compound, space group, method, remark, energy of formation [eV per atom]
ZnSiN2, P-6m2, DFT-LDA, -, -0.04
Mg3Pt2Sn2, R-3m, optB88-vdW, doubtful: it includes the strain energy of another functional's geometry, -0.56
Sn6Ge5Si, P3m1, hybrid DFT (HSE06), doubtful: it includes the strain energy of another functional's geometry, 0.13
Ru3Co2Si5, R-3m, PET-OMat-S (machine-learned potential), -, -0.45
MgAg2SnS4, P-42m, SOGGA, -, -0.50
YbPt5, P6/mmm, PET-OMat-S (machine-learned potential), -, -0.67
ordered AlSe0.25S0.75, Cm, rev-vdW-DF2, -, -0.93
C5FeSe5, C2/c, r²SCAN+rVV10, -, 1.01
Rb2CaF2I2, I4/mmm, SevenNet-0 (machine-learned potential), -, -2.46
LiHf2Cl6, P-31m, hybrid DFT (HSE06), -, -1.58
Au2As2SeS, Pc, SevenNet-l3i5 (machine-learned potential), doubtful: it includes the strain energy of another functional's geometry, -0.03
Sr2ScO3F, P4/nmm, SevenNet-0+D3(BJ) (machine-learned potential), -, -3.41